Relaxed structures from a DFT study of interstitial H near the interface of amorphous SiO2 on β-Ga2O3(010)

They can include metastable forms and reference structures, such as a clean host or a free molecule. Learned potentials proposed many of the starting structures, and made any amorphous part.

A periodic cell (Ga64HO176Si40, charge -1), relaxed in r2SCAN:
281
Lattice="12.2476 0 0 -2.7362 11.2917 0 0 0 24.9266" pbc="T T T"
O 1.14 3.059 0.132
H 1.004 6.626 0.098
Ga 3.426 5.23 0.165
O 9.971 2.768 0.41
O 8.806 5.166 0.368
Ga 6.74 5.159 0.544
O 7.63 10.535 0.526
Ga 0.126 4.5 0.557
Ga 9.773 6.804 0.601
Ga 4.132 0.897 0.726
O 6.108 1.425 0.843
O 5.204 4.264 0.834
O 4.767 7.125 0.761
O 8.386 8.105 0.803
O 4.013 9.718 0.785
O 0.834 6.157 0.929
O 2.211 0.666 1.028
O 0.427 8.828 0.965
Ga 5.613 10.416 1.024
Ga -2.181 11.242 1.041
O -0.75 4.133 2.181
O -1.54 6.875 2.157
Ga 2.942 9.499 2.216
O -2.259 9.814 2.218
O -0.019 1.218 2.316
O 6.956 5.923 2.291
Ga 5.641 7.25 2.346
Ga 0.503 7.534 2.273
O 1.825 10.953 2.344
Ga 7.099 1.56 2.425
O 3.794 2.11 2.389
O 7.83 3.261 2.373
Ga 9.734 3.432 2.409
Ga 4.417 3.845 2.41
O 3.063 5.05 2.358
O 6.347 8.993 2.392
O 8.4 0.257 2.527
Ga 1.885 1.792 2.47
Ga 8.257 9.092 2.528
O 2.359 7.805 2.609
Ga 0.286 4.332 3.735
Ga 2.862 6.334 3.736
Ga -1.113 9.958 3.739
Ga 11.224 0.921 3.8
O 10 2.279 3.845
Ga 7.244 4.625 3.761
O 9.241 4.837 3.783
O 0.839 6.079 3.837
Ga 9.873 6.595 3.77
O 0.002 8.543 3.844
O 3.989 9.682 3.848
O 2.268 0.415 3.897
Ga 4.309 0.663 3.877
O 6.117 1.327 3.939
O 1.515 2.976 3.854
O 5.441 3.998 3.927
O 4.729 6.925 3.879
O 8.577 7.904 3.906
O 7.829 10.469 3.91
Ga 5.79 10.251 3.955
O -0.698 4.057 5.282
Ga 2.97 9.373 5.335
O -2.079 9.74 5.334
O -0.052 1.117 5.361
Ga 1.783 1.722 5.351
O 3.763 1.994 5.39
O 7.751 3.215 5.37
Ga 9.715 3.468 5.36
Ga 4.364 3.78 5.429
O 3.135 5.139 5.355
O 7.02 5.738 5.353
O -1.455 6.747 5.353
Ga 5.75 7.067 5.397
Ga 0.39 7.366 5.354
O 2.351 7.627 5.435
O 6.334 8.858 5.397
Ga 8.338 9.117 5.414
O 1.735 10.743 5.398
O 8.355 0.104 5.477
Ga 7.132 1.469 5.451
O 9.959 2.21 6.821
O 1.55 2.896 6.838
Ga 0.32 4.253 6.795
O 9.223 4.737 6.84
O 2.284 0.367 6.905
Ga 4.261 0.622 6.91
Ga 11.188 0.866 6.87
O 6.076 1.211 6.938
Ga 7.212 4.505 6.852
O 0.885 6.005 6.898
Ga 2.903 6.289 6.88
Ga 9.771 6.514 6.863
O 4.774 6.861 6.94
O 8.562 7.893 6.867
O 0.12 8.493 6.929
O 3.943 9.574 6.912
Ga -1.062 9.879 6.867
Ga 5.791 10.131 6.915
O 7.827 10.406 6.911
O 5.365 3.93 6.978
Ga 1.775 1.691 8.294
O 7.729 3.089 8.341
Ga 9.734 3.34 8.319
O -0.679 3.951 8.307
O 8.304 0.047 8.433
O -0.026 0.996 8.396
O 3.131 5.092 8.425
O 7.09 5.679 8.39
O -1.496 6.639 8.421
Ga 0.351 7.246 8.43
O 2.336 7.592 8.426
O 6.314 8.821 8.413
Ga 8.326 9.082 8.361
Ga 2.931 9.354 8.439
O -2.07 9.636 8.403
Ga 7.044 1.374 8.485
O 3.749 1.99 8.479
Ga 5.811 7.006 8.476
O 1.708 10.733 8.484
Ga 4.421 3.788 8.598
O 10.072 2.094 9.836
O 1.442 2.763 9.821
Ga 0.277 4.174 9.835
O 9.317 4.565 9.765
O 8.508 7.796 9.779
Ga 11.253 0.744 9.946
Ga 7.35 4.363 9.873
O 0.881 5.894 9.935
Ga 2.88 6.306 9.926
Ga 9.713 6.389 9.915
Ga 5.774 10.13 9.863
O 7.804 10.353 9.901
O 2.258 0.181 9.983
Ga 4.192 0.681 9.967
O 6.012 1.199 10.012
O 4.774 6.892 9.975
O -0.064 8.223 10.04
O 3.917 9.613 9.973
Ga -1.085 9.698 9.954
O 5.5 4.112 10.079
O 7.842 3.106 11.245
Ga 1.758 1.621 11.268
Ga 9.718 3.202 11.3
O 3.461 5.074 11.325
Ga 5.288 5.755 11.343
O 2.382 7.541 11.326
Ga 8.108 8.76 11.308
O 3.603 1.849 11.416
O -0.646 3.805 11.425
O 7.221 5.723 11.387
O 9.9 9.568 11.404
O 8.156 0.121 11.493
O 6.277 9.14 11.51
O 0.048 0.816 11.61
Ga 6.982 1.553 11.556
Ga 0.588 7.141 11.646
Ga 3.047 9.202 11.573
O 9.84 6.149 11.723
O 1.594 10.368 11.823
Ga 3.453 3.51 12.14
O 1.65 3.145 12.548
Si 8.392 6.244 12.483
Si -2.263 10.758 12.503
Si 5.539 10.167 12.578
O -0.048 8.469 12.744
Si 0.303 4.114 12.773
O 0.598 5.664 12.776
O 8.121 7.778 12.842
O 9.806 2.311 12.893
O -0.72 11.05 12.891
O 5.908 1.523 12.987
O 4.127 9.563 12.983
Si 0.532 9.927 12.998
O 5.084 6.272 13.108
O 4.604 3.749 13.691
O 9.019 10.431 13.713
O 8.458 5.3 13.79
O 6.414 10.634 13.831
O -0.383 3.449 14.074
Si 5.726 2.533 14.182
Si 10.52 2.561 14.299
Si 4.545 5.386 14.296
O 1.047 9.985 14.536
O 7.083 3.252 14.587
Si 7.769 10.872 14.663
O 3.004 5.537 14.797
O 10.778 1.125 15.028
Si 8.278 4.256 14.997
O 9.599 3.414 15.311
O 5.055 1.813 15.439
O 5.521 5.41 15.554
O 1.302 7.494 15.62
Si 1.246 9.114 15.881
O 7.679 9.935 15.961
Si 2.353 6.329 16.07
O 7.921 4.987 16.386
O 7.006 7.409 16.366
O 2.655 9.554 16.54
Si 6.611 5.884 16.645
O 5.182 9.276 16.646
O 3.62 7.111 16.735
Si 6.745 8.928 16.809
Si 4.619 2 16.968
O 0.124 9.47 16.994
O 3.1 1.468 17.063
O 1.679 5.261 17.114
Si 3.812 8.658 17.207
O 4.695 3.561 17.407
O 5.558 1.165 17.987
O 6.086 5.61 18.156
O 0.813 1.861 18.318
O 10.527 2.034 18.353
O 7.045 9.016 18.377
Si 2.336 1.379 18.484
O 7.972 1.937 18.506
O 8.845 10.894 18.479
Si 1.106 5.457 18.644
Si -0.028 9.663 18.6
Si 5.272 4.334 18.727
O -0.507 5.346 18.68
O 3.697 8.609 18.826
Si 11.753 1.156 18.917
O 1.583 6.955 18.98
O -0.466 11.157 18.99
O -1.173 8.634 19.054
Si 6.513 1.722 19.176
Si 9.272 2.602 19.189
O 9.4 4.209 19.239
Si 7.888 9.922 19.379
O 3.116 2.323 19.527
O 1.327 9.442 19.453
O 6.103 3.244 19.591
Si 2.348 8.204 19.646
O 4.1 4.801 19.727
O 1.612 4.428 19.8
Si 10.556 5.203 19.781
O 9.813 6.601 20.033
Si 2.995 3.746 20.309
Si 10.135 8.153 20.261
O 8.749 8.949 20.31
O 6.93 10.804 20.334
O 6.445 0.725 20.43
O 11.678 1.127 20.552
O 9.29 2.089 20.73
Si 10.183 0.813 21.19
O -1.009 4.74 21.185
O 2.637 7.829 21.167
O -1.4 8.432 21.673
Si 5.757 0.393 21.871
O 4.244 0.949 21.856
O 3.221 3.406 21.871
O 3.228 10.117 22.172
Si 2.929 8.576 22.577
O 10.055 0.542 22.728
Si 11.12 4.158 22.674
Si 3.432 2.021 22.791
O -0.31 2.767 22.799
O 9.525 3.868 22.934
O 6.551 1.253 22.985
O 1.914 1.447 22.961
O 4.219 7.788 23.169
Si -1.792 8.696 23.209
O 8.925 9.31 23.391
O 1.619 8.416 23.524
Si 0.737 2.072 23.83
O -0.747 9.757 23.812
O -0.691 5.019 23.951
O 6.438 6.234 23.99
O 10.469 7.31 23.988
O 4.052 2.243 24.238
Si 5.391 7.45 24.218
O 6.319 8.832 24.187
Si 7.024 1.621 24.444
O 7.493 3.212 24.414
Si 9.019 3.778 24.443
O -0.151 0.832 24.486
Ga 10.2 0.977 24.454
Si 0.753 9.471 24.472
O 1.591 10.814 24.465
Si 7.852 9.141 24.562
O 8.349 0.717 24.801

A periodic cell (Ga64HO176Si40, charge +1), relaxed in r2SCAN:
281
Lattice="12.2476 0 0 -2.7362 11.2917 0 0 0 24.9266" pbc="T T T"
O 9.979 2.678 0.323
Ga 0.193 4.63 0.499
O 8.745 4.901 0.513
O 7.894 10.57 0.504
Ga 6.878 5.195 0.633
Ga 4.066 0.903 0.671
O 6.116 1.284 0.803
O 5.396 4.217 0.766
O 4.618 7.072 0.794
O 3.917 9.616 0.79
O 1.118 6.148 0.889
O 8.532 8.176 0.87
O 0.065 8.656 0.881
Ga 0.426 0.037 0.977
O 2.138 0.672 0.984
Ga -1.773 8.044 0.961
Ga 5.516 10.338 1
Ga 2.892 6.46 1.18
O -0.754 4.216 2.071
O -2.158 9.749 2.132
Ga 4.498 3.86 2.24
O -0.029 1.221 2.313
O 3.773 2.158 2.29
Ga 9.656 3.594 2.278
O -1.36 6.903 2.303
O 6.303 8.99 2.343
Ga 2.92 9.631 2.268
Ga 7.079 1.567 2.386
O 7.774 3.256 2.408
O 6.938 5.987 2.372
Ga 5.638 7.248 2.431
Ga 0.521 7.422 2.401
O 2.406 7.802 2.423
O 1.688 10.941 2.38
O 8.341 0.209 2.487
Ga 1.883 1.783 2.452
O 3.208 5.197 2.471
Ga 8.212 9.161 2.538
O 10.006 2.398 3.739
Ga 0.239 4.333 3.673
O 9.213 4.891 3.745
Ga 11.171 1.004 3.779
O 1.512 3.019 3.795
Ga 7.204 4.608 3.795
O 0.913 6.074 3.844
Ga 9.835 6.622 3.799
Ga -1.033 9.979 3.751
O 7.822 10.519 3.848
O 2.258 0.455 3.883
Ga 4.292 0.703 3.909
O 6.1 1.319 3.91
O 5.383 4.027 3.877
O 8.589 7.971 3.891
O 0.161 8.614 3.871
O 3.947 9.691 3.858
Ga 2.901 6.3 4.039
O 4.696 7.001 3.955
Ga 5.763 10.281 3.961
O -0.702 4.113 5.241
O -0.072 1.153 5.321
Ga 1.764 1.759 5.34
O 7.731 3.244 5.338
Ga 9.707 3.503 5.314
O -2.042 9.758 5.306
Ga 7.113 1.498 5.435
O 3.75 2.013 5.356
Ga 4.4 3.764 5.425
O 6.999 5.753 5.361
O -1.447 6.801 5.354
Ga 0.386 7.4 5.428
O 2.367 7.641 5.412
O 6.342 8.9 5.364
Ga 8.358 9.162 5.424
Ga 2.956 9.416 5.38
O 1.718 10.77 5.418
O 8.344 0.134 5.458
O 3.145 5.112 5.478
Ga 5.775 7.109 5.462
O 9.962 2.249 6.776
O 1.539 2.921 6.816
Ga 0.314 4.283 6.771
O 9.224 4.768 6.798
O 2.279 0.398 6.885
Ga 11.192 0.907 6.857
O 6.073 1.228 6.925
Ga 7.22 4.527 6.874
O 0.898 6.037 6.889
Ga 9.771 6.541 6.873
O 8.565 7.927 6.855
O 3.953 9.591 6.92
Ga -1.055 9.911 6.878
Ga 5.802 10.17 6.926
O 7.836 10.441 6.875
Ga 4.256 0.638 6.953
O 5.374 3.939 6.979
Ga 2.924 6.286 7.005
O 4.777 6.888 6.979
O 0.146 8.534 6.954
Ga 1.779 1.716 8.292
O 7.739 3.112 8.314
Ga 9.744 3.358 8.305
O -0.674 3.982 8.282
O 8.307 0.076 8.424
O -0.019 1.017 8.373
O 7.107 5.71 8.389
O -1.488 6.669 8.416
O 2.351 7.603 8.432
O 6.324 8.851 8.396
Ga 8.33 9.11 8.374
O -2.064 9.653 8.397
Ga 7.042 1.401 8.479
O 3.755 1.995 8.463
O 3.14 5.085 8.481
Ga 5.832 7.034 8.518
Ga 0.358 7.264 8.472
Ga 2.951 9.369 8.466
O 1.715 10.737 8.498
Ga 4.441 3.783 8.616
O 9.33 4.587 9.741
O 10.094 2.117 9.811
O 1.437 2.782 9.809
Ga 0.273 4.194 9.826
O 8.511 7.817 9.778
Ga 11.272 0.765 9.938
Ga 7.375 4.384 9.88
O 0.89 5.912 9.925
Ga 9.718 6.408 9.914
Ga 5.797 10.171 9.876
O 7.813 10.383 9.867
O 2.26 0.2 9.972
Ga 4.199 0.666 10.01
O 6.017 1.214 10.004
Ga 2.89 6.304 9.99
O 4.785 6.907 10.001
O 3.941 9.628 9.985
Ga -1.086 9.719 9.962
O 5.527 4.126 10.074
O -0.062 8.245 10.055
O 7.871 3.108 11.223
Ga 1.757 1.648 11.265
Ga 9.741 3.197 11.303
O 2.377 7.568 11.335
Ga 8.129 8.751 11.336
O 3.602 1.872 11.405
O -0.641 3.825 11.416
O 3.492 5.082 11.352
O 7.252 5.731 11.376
Ga 5.319 5.763 11.361
O 9.902 9.587 11.402
O 8.176 0.134 11.487
Ga 7 1.565 11.549
O 6.312 9.167 11.513
O 0.057 0.829 11.603
Ga 3.061 9.222 11.588
O 9.868 6.171 11.713
Ga 0.581 7.172 11.677
O 1.603 10.396 11.821
Ga 3.461 3.518 12.17
O 1.652 3.164 12.538
Si 8.422 6.237 12.486
Si -2.254 10.774 12.509
Si 5.564 10.184 12.586
Si 0.306 4.133 12.771
O 0.606 5.682 12.77
O -0.044 8.507 12.758
O 9.832 2.296 12.885
O 8.136 7.764 12.86
O -0.711 11.075 12.895
O 5.915 1.532 12.964
O 4.15 9.578 12.984
Si 0.546 9.96 13.017
O 5.135 6.284 13.117
O 4.628 3.756 13.685
O 9.024 10.422 13.706
O 8.497 5.26 13.761
O 6.427 10.653 13.842
O -0.377 3.465 14.067
Si 5.742 2.53 14.173
Si 10.542 2.552 14.296
Si 4.579 5.392 14.296
O 7.1 3.238 14.588
O 1.077 10.001 14.552
Si 7.788 10.872 14.674
O 3.034 5.554 14.773
O 10.823 1.122 15.025
Si 8.303 4.238 14.988
O 9.614 3.387 15.313
O 5.05 1.795 15.407
O 5.545 5.387 15.557
O 1.338 7.503 15.617
Si 1.287 9.119 15.895
O 7.69 9.938 15.973
Si 2.39 6.334 16.056
O 7.006 7.404 16.333
O 7.962 4.996 16.364
Si 6.643 5.876 16.632
O 2.694 9.546 16.567
O 3.657 7.103 16.735
O 5.216 9.283 16.745
Si 6.78 8.912 16.823
Si 4.608 1.99 16.931
O 3.08 1.486 17.03
O 0.176 9.464 17.027
O 1.726 5.249 17.089
Si 3.838 8.638 17.247
O 4.719 3.546 17.378
O 5.519 1.125 17.953
O 6.137 5.582 18.147
O 0.824 1.861 18.323
O 10.519 1.952 18.316
O 7.155 8.94 18.38
Si 2.351 1.387 18.466
O 7.956 1.832 18.469
O 8.912 10.862 18.493
O -0.503 5.257 18.569
Si 1.108 5.427 18.596
Si 0.023 9.672 18.627
Si 5.307 4.309 18.697
Si 11.773 1.134 18.905
O 3.689 8.538 18.866
O 1.511 6.945 18.955
O -0.406 11.171 18.997
Si 6.488 1.664 19.132
Si 9.25 2.528 19.122
O 9.362 4.135 19.109
O -1.129 8.658 19.101
Si 7.938 9.9 19.377
O 3.134 2.335 19.506
O 1.348 9.416 19.526
O 6.116 3.193 19.559
Si 10.489 5.18 19.583
O 4.135 4.802 19.69
O 9.708 6.579 19.692
Si 2.329 8.136 19.66
O 1.627 4.441 19.789
Si 10.099 8.057 20.163
Si 3.024 3.761 20.272
O 6.946 10.785 20.297
O 6.406 0.65 20.38
O 8.801 8.967 20.362
O 11.678 1.135 20.543
O 9.28 2.082 20.692
Si 10.177 0.804 21.146
O -1.129 4.856 21.066
O 2.601 7.67 21.183
O -1.498 7.988 21.654
Si 5.685 0.289 21.785
O 4.194 0.896 21.805
O 3.279 3.428 21.839
O 3.078 9.999 22.079
Si 11.064 4.261 22.535
Si 2.875 8.48 22.553
O 10.053 0.529 22.686
Si 3.432 2.018 22.719
O -0.316 2.935 22.727
O 1.883 1.519 22.863
O 6.504 0.989 22.972
O 9.525 4.04 22.961
Si -1.856 8.532 23.101
O 4.206 7.779 23.221
O 8.863 9.12 23.325
O 1.617 8.298 23.585
O -0.782 9.635 23.611
Si 0.732 2.19 23.726
O -0.583 5.239 23.765
H -1.069 6.176 23.91
O 6.515 6.376 24.138
O 4.054 2.159 24.177
O 7.535 2.959 24.206
O -1.751 7.314 24.176
Si 5.376 7.476 24.27
O -0.143 0.97 24.395
Ga 10.202 0.957 24.406
Si 7.029 1.432 24.381
Si 8.956 3.674 24.416
O 6.284 8.898 24.441
Si 0.652 9.356 24.408
Si 7.902 9.121 24.609
O 1.489 10.667 24.583
O 8.367 0.524 24.756
O 1.173 3.219 24.903

A periodic cell (Ga64HO176Si40, charge +1), relaxed in r2SCAN:
281
Lattice="12.2476 0 0 -2.7362 11.2917 0 0 0 24.9266" pbc="T T T"
O 1.235 2.951 0.105
O 1.529 5.894 0.26
O 10.001 2.746 0.415
O 8.857 5.124 0.415
Ga 0.268 4.423 0.451
O 7.615 10.496 0.52
Ga 6.748 5.026 0.556
Ga 9.792 6.783 0.584
Ga 4.111 0.841 0.691
O 6.11 1.372 0.835
O 5.172 4.247 0.768
O 4.713 7.076 0.799
O 8.411 8.086 0.815
O 0.363 8.458 0.838
O 4.047 9.64 0.79
O 2.225 0.584 1.041
Ga 5.625 10.415 1.006
Ga -2.174 11.201 1.027
Ga 3.025 6.434 1.175
O -0.651 4.212 2.072
O -1.485 6.857 2.155
Ga 2.975 9.578 2.22
O -2.225 9.789 2.231
O -0.013 1.2 2.283
O 3.772 2.11 2.347
O 7.833 3.255 2.346
Ga 9.765 3.467 2.34
Ga 4.409 3.83 2.298
O 6.977 5.878 2.28
Ga 7.107 1.559 2.412
Ga 1.875 1.776 2.436
Ga 5.748 7.218 2.413
Ga 0.37 7.59 2.408
O 2.396 7.728 2.394
O 6.356 8.96 2.383
O 1.762 10.909 2.379
O 8.376 0.221 2.527
O 3.07 5.143 2.469
Ga 8.273 9.102 2.526
Ga 0.291 4.347 3.691
O 9.267 4.833 3.724
O 0.839 6.134 3.749
Ga 11.227 0.927 3.774
O 10.049 2.324 3.778
O 1.531 3.008 3.803
Ga 7.233 4.564 3.767
Ga 9.857 6.585 3.772
O 3.967 9.637 3.838
Ga -1.13 10.011 3.781
O 2.261 0.448 3.897
Ga 4.295 0.689 3.893
O 6.111 1.321 3.918
O 5.386 4.018 3.865
O 4.725 6.933 3.891
O 8.58 7.9 3.893
O 0.071 8.641 3.898
O 7.831 10.47 3.884
Ga 2.87 6.348 3.989
Ga 5.787 10.232 3.959
O -0.678 4.099 5.239
O -0.049 1.128 5.329
Ga 1.783 1.749 5.343
O 7.752 3.213 5.31
Ga 9.732 3.475 5.327
O 7.011 5.718 5.327
O -1.448 6.777 5.337
Ga 7.123 1.467 5.444
O 3.76 2.007 5.364
Ga 4.388 3.767 5.414
O 3.126 5.124 5.427
Ga 5.766 7.063 5.429
Ga 0.371 7.399 5.428
O 2.344 7.647 5.372
O 6.333 8.852 5.372
Ga 8.335 9.121 5.422
Ga 2.966 9.418 5.361
O -2.078 9.736 5.351
O 1.732 10.768 5.409
O 8.333 0.088 5.46
O 9.973 2.222 6.777
O 1.552 2.906 6.823
Ga 0.322 4.26 6.778
O 9.228 4.742 6.787
O 2.286 0.378 6.888
Ga 11.196 0.869 6.85
O 6.078 1.214 6.931
Ga 7.223 4.502 6.856
O 0.897 6.021 6.865
Ga 9.767 6.519 6.862
O 8.553 7.892 6.858
O 3.947 9.56 6.913
Ga -1.062 9.898 6.895
Ga 5.794 10.139 6.93
O 7.822 10.411 6.884
Ga 4.261 0.628 6.951
O 5.371 3.932 6.961
Ga 2.919 6.261 6.986
O 4.772 6.854 6.953
O 0.138 8.518 6.955
Ga 1.784 1.69 8.295
O 7.74 3.09 8.3
Ga 9.744 3.331 8.306
O -0.676 3.963 8.281
O 8.3 0.051 8.426
O -0.018 0.993 8.367
O 7.105 5.687 8.371
O -1.49 6.644 8.405
O 2.349 7.576 8.415
O 6.312 8.822 8.396
Ga 8.32 9.083 8.371
O -2.074 9.628 8.406
Ga 7.042 1.38 8.489
O 3.759 1.974 8.464
O 3.137 5.06 8.462
Ga 5.823 7.005 8.5
Ga 0.356 7.241 8.464
Ga 2.942 9.345 8.455
O 1.715 10.718 8.494
Ga 4.441 3.759 8.606
O 9.325 4.566 9.734
O 10.09 2.094 9.807
O 1.435 2.76 9.807
Ga 0.27 4.169 9.827
O 8.503 7.79 9.773
Ga 11.266 0.738 9.928
Ga 7.373 4.365 9.871
O 0.89 5.887 9.913
Ga 9.715 6.387 9.906
Ga 5.788 10.146 9.875
O 7.803 10.357 9.867
O 2.256 0.18 9.964
Ga 4.2 0.632 10.021
O 6.013 1.191 10.011
Ga 2.89 6.274 9.979
O 4.782 6.874 9.99
O -0.065 8.221 10.043
O 3.935 9.599 9.974
Ga -1.09 9.696 9.963
O 5.528 4.106 10.061
O 7.866 3.083 11.212
Ga 1.755 1.626 11.264
Ga 9.734 3.171 11.301
O 3.49 5.05 11.341
O 2.375 7.542 11.323
Ga 8.118 8.732 11.327
O 3.598 1.852 11.406
O -0.649 3.804 11.414
Ga 5.316 5.736 11.361
O 7.248 5.706 11.378
O 9.893 9.567 11.393
O 8.165 0.112 11.487
O 6.299 9.142 11.51
O 0.046 0.814 11.588
Ga 6.991 1.545 11.559
Ga 3.058 9.197 11.575
O 9.863 6.152 11.707
Ga 0.579 7.149 11.665
O 1.598 10.383 11.782
Ga 3.453 3.495 12.182
O 1.642 3.143 12.537
Si 8.42 6.221 12.486
Si -2.265 10.76 12.492
Si 5.554 10.161 12.585
O -0.053 8.497 12.724
Si 0.296 4.112 12.769
O 0.598 5.662 12.761
O 9.822 2.275 12.885
O 8.131 7.749 12.852
O -0.718 11.069 12.86
O 5.904 1.51 12.975
O 4.137 9.557 12.978
Si 0.536 9.951 12.98
O 5.127 6.239 13.123
O 4.606 3.722 13.71
O 9.023 10.413 13.695
O 8.506 5.263 13.774
O 6.424 10.631 13.835
O -0.389 3.448 14.065
Si 5.74 2.508 14.186
Si 10.531 2.534 14.297
Si 4.564 5.364 14.312
O 1.062 9.995 14.51
O 7.095 3.243 14.556
Si 7.786 10.853 14.666
O 3.012 5.524 14.771
O 10.81 1.103 15.024
Si 8.296 4.229 14.991
O 9.602 3.37 15.312
O 5.094 1.774 15.445
O 5.522 5.379 15.58
O 1.313 7.488 15.581
Si 1.26 9.106 15.85
O 7.707 9.9 15.95
Si 2.357 6.319 16.042
O 7.938 4.96 16.377
O 7.022 7.376 16.385
O 2.67 9.549 16.502
O 5.198 9.254 16.586
Si 6.628 5.85 16.66
O 3.624 7.098 16.706
Si 6.756 8.903 16.792
Si 4.653 1.949 16.974
O 0.143 9.45 16.973
O 3.132 1.419 17.062
O 1.689 5.246 17.086
Si 3.83 8.648 17.159
O 4.731 3.506 17.425
O 5.59 1.105 17.991
O 6.123 5.556 18.175
O 0.843 1.828 18.322
O 10.56 2.016 18.36
O 7.018 9.02 18.364
Si 2.362 1.331 18.477
O 8.006 1.894 18.502
O 8.86 10.869 18.483
Si 1.138 5.418 18.623
Si -0.011 9.626 18.578
Si 5.313 4.277 18.743
O -0.476 5.316 18.677
O 3.724 8.603 18.781
Si 11.78 1.129 18.919
O 1.627 6.908 18.981
O -1.155 8.591 19.028
O -0.452 11.112 18.99
Si 6.551 1.664 19.171
Si 9.296 2.577 19.184
O 9.425 4.183 19.243
O 1.341 9.396 19.44
Si 7.889 9.897 19.365
O 3.148 2.263 19.532
O 6.135 3.178 19.61
Si 2.387 8.177 19.599
O 1.647 4.381 19.776
O 4.143 4.743 19.75
Si 10.587 5.174 19.769
O 9.843 6.565 20.047
Si 10.142 8.126 20.227
Si 3.023 3.69 20.295
O 8.745 8.9 20.278
O 6.945 10.773 20.344
O 6.496 0.65 20.424
O 11.698 1.101 20.56
O 9.308 2.07 20.732
O 2.719 7.817 21.126
Si 10.198 0.789 21.178
O -0.966 4.718 21.182
O -1.403 8.438 21.649
O 4.275 0.849 21.841
Si 5.804 0.342 21.857
O 3.229 3.335 21.869
O 3.282 10.076 22.251
Si 2.941 8.528 22.547
O 10.057 0.522 22.723
Si 3.448 1.933 22.746
Si 11.162 4.15 22.666
O -0.28 2.753 22.827
O 1.928 1.346 22.915
O 9.568 3.874 22.949
O 6.57 1.234 22.975
O 4.151 7.658 23.243
Si -1.833 8.65 23.172
O 8.89 9.275 23.378
O 1.607 8.312 23.469
Si 0.773 1.99 23.793
O -0.776 9.674 23.841
O -0.626 5.028 23.944
O 10.396 7.241 23.921
O 6.467 6.201 24.066
O 4.069 2.108 24.201
Si 5.397 7.378 24.206
O 6.292 8.767 24.227
Ga 10.215 0.952 24.435
Si 7.025 1.605 24.434
O 7.516 3.201 24.424
Si 9.052 3.76 24.445
O -0.139 0.776 24.468
H 1.226 6.491 24.474
Si 0.718 9.32 24.456
Si 7.842 9.095 24.563
O 1.593 10.622 24.599
O 8.359 0.711 24.807
